mBEEF predicts that SnPtS2Te2 in Imm2 has a density of states within about 0.4 eV of the Fermi level of 0.162 states/eV per atom.